rev-vdW-DF2 predicts that the band of the in-plane vibration of H bonded to three Mo (mixed with the up-and-down vibration of H bonded to three Mo; 2 modes per cell) at the reacting site after the step NH3 → NH2* + H* (NH3 dissociates at a bond to H) on adsorbate-free Mo(110) (1.1 nm² surface cell) (remark: not checked against measurements; the product may have lower forms) has an infrared intensity (per cell, field normal to the surface) of 0.4 km/mol. rev-vdW-DF2 predicts that the band of the rock of CH3 bonded to Si (mixed with the antisymmetric Si-C stretch of CH3 bonded to Si; the 3rd highest in wavenumber of 3 such; 2 modes per cell) at the reacting site after the step SiMe3(NMe2) → SiMe3* + NMe2* on pristine InAs(110) (1.6 nm² surface cell) (remark: not checked against measurements; the product may have lower forms) has an infrared intensity (per cell, field normal to the surface) of 0.4 km/mol. r2SCAN+rVV10 predicts that the band of the antisymmetric deformation of SiH3 bonded to Sn (2 modes per cell) at the reacting site after the step SiH4(g) → SiH3* + H* (at the two atoms of one dimer (bare Si and bare Sn)) on bare Si(001)-2×1 (2.4 nm² surface cell) (remark: not checked against measurements; the product may have lower forms) has an infrared intensity (per cell, field normal to the surface) of 6.9 km/mol. rev-vdW-DF2 gives the band of the Si-O stretch of OH bonded to Si (mixed with the bend of OH bonded to Si; motion of the slab's own bonds; the 3rd highest in wavenumber of 3 such; one mode per cell) at the reacting site after the step O-H* + SiPh(OMe)3 → O-SiPh(OMe)2* + MeOH on α-cristobalite SiO$_2$(101) slab bearing 4.9 single silanols (≡Si-OH) per square nanometer of surface (1.6 nm² surface cell) (remark: not checked against measurements; the product may have lower forms) an infrared intensity (per cell, field normal to the surface) of 41 km/mol.